MS2 predicts that BAl2NP2 (P3m1) (remark: doubtful: the gap is so narrow that the bands may be inverted) has a CBM effective mass of 0.34 m₀.

PBEsol predicts that an atomically thin sheet of SeTeW (+1.5% uniaxial strain along a shortest lattice vector) (remark: without LO-TO splitting) has a highest phonon wavenumber at q = 0 (without LO–TO splitting) of 281 cm-1.

PET-OMat-S (machine-learned potential) predicts that LiZn (P4/mmm) (remark: doubtful) has a ΔHf of -0.17 eV per atom.

PET-OMat-S (machine-learned potential) predicts that AgBi4LiNd2 (#115) has an elastic stiffness constant C44 of 28.67 GPa.

GFN1-xTB (tight binding) gives SiSn (#164) an elastic stiffness constant C44 of 11.00 GPa.

PBEsol gives Suzuki-type Li6MgCl8 (Fm-3m) a length of lattice vector a of 10.21 angstrom, a crystallographic density Dx of 2.185 g/cm3 and an average nearest-neighbor distance of 2.518 angstrom.

PET-OMat-S+D3(BJ) (machine-learned potential) gives an atomically thin sheet of tin(IV) sulfide (+3% biaxial strain in its plane) a frequency of the lowest Γ-point optical mode (negative values denote imaginary frequencies) of 187.8 cm-1.

PBEsol predicts that PtSiV6 (#200) (remark: doubtful: it includes the strain energy of another functional's geometry) has a ΔHf of -0.46 eV per atom.

SevenNet-0 (machine-learned potential) gives HgS2Zn (#156) a bulk modulus of 55 GPa.

LDA predicts that Ge5Sn (#12) (+0.5% biaxial strain in the (001) plane) has an average volume per atom of 23.7 A^3/atom.

MACE-MPA-0 (machine-learned potential) predicts that Ag2P2S3Te3 (#8) (remark: without LO-TO splitting) has a highest phonon wavenumber at q = 0 (without LO–TO splitting) of 480 cm-1.

vdW-DF-cx gives C15 CaPd2 (Fd-3m) an average DOS within approximately ±0.2 eV of the Fermi level of 0.539 states/eV per atom.

PBEsol predicts that KLaO6Zr2 (#25) has a computed band gap of 3.23 eV.

r2SCAN gives WGeSi (Cm) a ΔHf of -0.07 eV per atom.

r2SCAN+D3(BJ) gives S3SeSnZr (#156) a computed min. direct gap of 1.512 eV.

PBE+U gives KMnO4S (#62) a length of lattice vector a of 10.17 angstrom, a unit-cell parameter b of 5.040 angstrom and a lattice parameter c of 9.335 angstrom.